| formula | space group | system | method | remark | result |
|---|---|---|---|---|---|
| a-Si3N4 slab terminated by NH2 (4.3 nm⁻²) and NH (4.3 nm⁻²) | - | reaction N-H* + SiH3(NiPr2) → N-SiH3* + HNiPr2 (SiH3(NiPr2) = (diisopropylamino)silane), 1.16 nm² cell | r2SCAN+rVV10 | not checked against measurements; its edge-sharing tetrahedra may be unusually reactive; one patch of a glass that a learned potential made; the slab has a lower form | ΔE_rxn (separated reactants → adsorbed products) -0.91 eV; ΔE, separated reactants → separated products -0.50 eV; energy cost of desorbing the volatile by-product 0.41 eV |
| melt-quenched amorphous InGaZnO4 (quench rate 3 K/ps) | - | O atom (bonded to 2 In and 1 Ga; 2.90 Å from the defect) at an O vacancy holding one H (charge +1; as H on metal; the missing O was bonded to 3 In and 1 Zn; nearest metals Zn at 2.0 Å, In at 2.0 Å, In at 2.7 Å, In at 3.1 Å and Ga at 3.3 Å) | HSE06 on r2SCAN geometries | such values missed their lab check; a learned potential made the glass | ¹⁷O quadrupole coupling constant (C_Q) 6.05 MHz |
| ligand exchange [Cd(H2O)7]²⁺ + CH2N5⁻ ⇄ [Cd(CH2N5)(H2O)5]⁺ + 2 H2O in aqueous medium | - | ligand, in any protonation state: 5-aminotetrazolate | ωB97M-V/C-PCM//B3LYP-D4 with no outer waters | the same calculation in ωB97M-V/SMD missed its lab check | binding constant expressed as log10 K at 25 °C 7.0 |
| isolated neutral Zn–Xe atom pair | - | lowest electronic state found, head-on collision, by centre-of-mass energy | scalar-relativistic r2SCAN | not checked against measurements | minimum internuclear distance at a collision energy of 1 eV 2.550 angstrom; minimum internuclear distance at a collision energy of 3 eV 2.153 angstrom; minimum internuclear distance at a collision energy of 10 eV 1.760 angstrom; minimum internuclear distance at a collision energy of 30 eV 1.443 angstrom; minimum internuclear distance at a collision energy of 100 eV 1.131 angstrom; minimum internuclear distance at a collision energy of 300 eV 0.889 angstrom |
| Σ5(210)[001] symmetric tilt GB in fcc Au | - | - | PBEsol + Landauer transport | the same calculation in r2SCAN missed its lab check | Sharvin-corrected specific resistance 0.280 fΩ m²; 1 − T̄ (T̄ = mean electron transmission probability) 20.0 %; Landauer conductance divided by cross-sectional area 0.7153 ×10¹⁵ S/m² |
| gaseous titanium tetrafluoride (TiF4) | - | Ti atom (bonded to 4 F), isolated molecule | PBEsol ΔSCF on r2SCAN+rVV10 geometries | its calibration, in a metal, may not carry over; less sure for a transition metal in a compound | Ti 2p3/2 core-electron binding energy (CEBE) relative to vacuum after calibration to a single measured line 466.94 eV |
| amorphous HfO2 surface with an OH density of 6.7 nm⁻² | - | reaction [C5H7O2]* + HfCp2Me2 → Me* + [C5H7O2]Hf(C5H5)2Me* (HfCp2Me2 = bis(cyclopentadienyl)dimethylhafnium) at a full inhibitor layer of acetylacetone (enol) (bound by Hacac + OH* → C5H7O2* + H2O; 3.3 per nm²), 1.19 nm² cell, gas at 10 Pa | transition-state theory on rev-vdW-DF2//r2SCAN+rVV10 | not checked against measurements; a higher saddle may lie on the way; a product has no bond to the surface, and might desorb; an unconfirmed saddle; one patch of a glass that a learned potential made; the product can fall back, so it assumes a further step that takes 1 s; with estimated vibrations | log10 of the net turnover frequency in s⁻¹ at 150 °C, neglecting competing reactions -18.6; log10 of the net turnover frequency in s⁻¹ at 250 °C, neglecting competing reactions -15.9; log10 of the net turnover frequency in s⁻¹ at 350 °C, neglecting competing reactions -15.6 |
| gas-phase reaction [Al(NH2)3]2 → 2 Al(NH2)3 | - | - | r2SCAN-D4//PBE0-D3(BJ) | not checked against measurements; a structure keeps a stray imaginary mode | enthalpy of dissociation at 298 K 217.0 kJ mol⁻¹ |
| MnP-type zirconium monotelluride | - | r2SCAN structure, axes b < c < a | HSE06 | - | ρλ along the a axis at constant λ 46.2 ×10⁻¹⁶ Ω m²; ρ₀λ product along b (constant mean free path approximation) 34.6 ×10⁻¹⁶ Ω m²; product of bulk resistivity and electron mean free path for current along c, with constant mean free path 67.8 ×10⁻¹⁶ Ω m²; resistivity × mean free path (constant MFP, based on direction-averaged conductivity) 45.9 ×10⁻¹⁶ Ω m² |
| bulk solid phase of LaCl3 | P63/m | etch reaction LaCl3(s) + CH3COOH(g) → LaCl2(CH3COO)(g) + HCl(g) | r2SCAN+rVV10 | - | ΔE_rxn per atom removed (overall reaction) 3.20 eV |
| Hhfac adsorbed on Al-terminated θ-CuAl2(001) | - | Hhfac: hexafluoroacetylacetone (enol) | r2SCAN+rVV10//rev-vdW-DF2 | the same calculation in rev-vdW-DF2 missed its lab check | chemisorption or physisorption energy (negative if bound) -3.26 eV; formation energy referenced to gas-phase H2O, CH4, HF and H2 7.30 eV |
| the Hf vacancy on Hf-terminated CuAl2-type Hf2Si(110) | - | top atoms shifted to the lowest form found in the cut's own cell | PBEsol | the same calculation in r2SCAN missed its lab check on pure metals' adatoms; a lower path may exist; this form of the face wouldn't be stable in equilibrium | migration energy barrier in the [1-1-1] direction 2.38 eV; Q∥ (E_f + Em) for diffusion parallel to [1-1-1], stoichiometric crystal at 300 °C 3.08 eV; diffusion barrier Em perpendicular to [1-1-1] 3.52 eV; activation energy for diffusion perpendicular to [1-1-1] (formation + migration), stoichiometric crystal at 300 °C 4.21 eV |
| gas-phase reaction HCOOH → CO2 + H2 | - | - | optB88-vdW//PBE0-D3(BJ) | not checked against measurements | ΔrH(298 K) -28.1 kJ mol⁻¹ |
| wurtzite GaN | P63mc | Fe on Ga's site next to a vacancy of N, charge +2, spin 2, about Cs symmetry, nucleus: Ga with 4 N at 1.92 to 1.95 Å, 3.24 Å from the atom with the most spin | HSE06 | the isotropic part lacks core polarization | ⁶⁹Ga isotropic hyperfine coupling 14.9 MHz; axial hyperfine coupling constant b of ⁶⁹Ga (with A∥ = a + 2b) 1.24 MHz |
| cobalt | P6_3/mmc | (0001) cleavage with Sc replacing Co atoms at the fracture plane, 4.78 Sc per nm² or 1 per 4 primitive cells of the plane, neutral cell, cut between atomic planes 1.98 Å apart, with Sc on the relaxed surface after cleaving | PBEsol | - | vacuum work function (of the face with Sc) 3.36 eV |
| isolated system of two neutral indium atoms | - | lowest electronic state found, spin-unrestricted | scalar-relativistic LDA | unlike r2SCAN's | twice the total spin projection (2S_z) at 0.5 Å 2 |
| tetragonal P42/nmc Hf0.5Zr0.5O2 with Be substituting 3.12% of the cation sites and charge-compensating vacancies on 1.56% of the O sites | - | clamped to the polar phase's (111) plane at -2% biaxial strain, in its own lowest orientation, one quasi-random Zr16Hf15BeO63 cell | PBEsol | not checked against measurements; the tetragonal cell is distorted, and is tetragonal only on average | shortest pseudocubic lattice parameter 5.067 angstrom; intermediate pseudocubic lattice parameter 5.079 angstrom; largest pseudocubic lattice parameter 5.187 angstrom |
| wurtzite aluminum nitride | P6_3mc | Re-for-Al substitution, in the growth that favours it most, with chemical potentials relative to the elements of 0 eV for Re and -2.23 eV for Al | r2SCAN with HSE06 band edges | an unsure finite-size correction; not checked against measurements | charge-state +4 formation energy (EF at the VB maximum) -1.69 eV; charge-state +3 formation energy (EF at the VB maximum) -1.48 eV; charge-state -3 formation energy (EF at the VB maximum) 20.13 eV; charge-state -4 formation energy (EF at the VB maximum) 26.09 eV |
| the product complex of the gas-phase protolysis Ti(N(CH3)2)4 + HCl → Ti(N(CH3)2)3Cl + HN(CH3)2 | - | singlet | ωB97X-D3(BJ) | - | hydrogen–nitrogen distance for the bond that the reaction forms 1.01 angstrom; H–N Mayer BO (bond made in the reaction) 0.94 |
| gallium arsenide | F-43m | ordered alloy with P substituting for 1 of 4 As atoms, neutral Ga4As3P cell of symmetry P-43m, in shear on (111) along [11-2], other stresses relaxed | r2SCAN | on a k-mesh that may miss the band edges | theoretical E_LUMO − E_HOMO (shear strain = 0%, zero if carrier-doped by the guest) 1.23 eV; theoretical E_LUMO − E_HOMO (shear strain = 1.4%, zero if carrier-doped by the guest) 1.18 eV; theoretical E_LUMO − E_HOMO (shear strain = 3.5%, zero if carrier-doped by the guest) 1.11 eV; theoretical E_LUMO − E_HOMO (shear strain = 7%, zero if carrier-doped by the guest) 0.98 eV; theoretical E_LUMO − E_HOMO (shear strain = 10.5%, zero if carrier-doped by the guest) 0.81 eV; theoretical E_LUMO − E_HOMO (shear strain = 14%, zero if carrier-doped by the guest) 0.55 eV |
| cubic scandia | - | pair made of a N-for-O substitution and the O vacancy, charge -1 | r2SCAN | leaves out electrons in basins with no nucleus | Bader charge of one Sc atom 3.0 Å from the defect center (lower value of the 2 types at that distance) 1.76 e; partial charge q from Bader analysis of one Sc atom 3.0 Å away from the defect center, the higher in signed value of 2 types there 2.02 e; q_Bader(O) for one atom 3.0 Å from the defect center -1.38 e; q_Bader(O) for one atom 3.1 Å from the defect center -1.40 e; q_Bader(Sc) for one atom 3.2 Å from the defect center 1.84 e; q_Bader(O) for one atom 3.3 Å from the defect center -1.41 e |
| amorphous Al2O3 surface with an OH density of 7.2 nm⁻² | - | tricarbonyl(trimethylenemethane)ruthenium adsorbed on a full inhibitor layer of bis(dimethylamino)dimethylsilane (bound by SiMe2(NMe2)2 + H* → SiC4H12N* + C2H7N; 1.8 per nm²), less one molecule per cell,, 1.11 nm² cell | transition-state theory on optB88-vdW//r2SCAN+rVV10 | not checked against measurements; one patch of a glass that a learned potential made; the slab has a lower form; with estimated vibrations | Arrhenius Ea for molecular desorption at 250 °C 0.85 eV; log10 k_des (k_des in s⁻¹) for desorption of the intact molecule at 150 °C 7.4; log10 k_des (k_des in s⁻¹) for desorption of the intact molecule at 250 °C 9.3; log10 k_des (k_des in s⁻¹) for desorption of the intact molecule at 350 °C 10.6 |
| Q³ α-cristobalite SiO2(101) surface (4.9 SiOH nm⁻²) | - | band of the bend of OH bonded to Si (mixed with the motion of the slab's own bonds; the lower in wavenumber of 2 such; one mode per cell) at the reacting site before the step O-SiH2I* + H2O → O-SiH2(OH)* + HI (earlier: SiH2I2 binds at O-H and loses I as HI), 1.6 nm² cell | PBEsol | not checked against measurements; less sure, as it couples to atoms that were held; rough, from few k-points | integrated IR absorption intensity per cell, summed over both in-plane polarisations 250 km/mol |
| isolated TiO2(001) slab of 6 cation layers cleaved from bulk anatase (I41/amd) | - | 2×2 cell, with 1 NH3 taken up on each face per 57 Å² cell | r2SCAN on r2SCAN+rVV10 geometries | not checked against measurements; these methods wrongly put other TiO2 phases below rutile | 0 K formation energy E_f relative to bulk rutile (P42/mnm) and NH3(g) 216.6 meV per cation; excess energy of the underlying bulk polymorph over bulk rutile (P42/mnm) -42.5 meV per cation |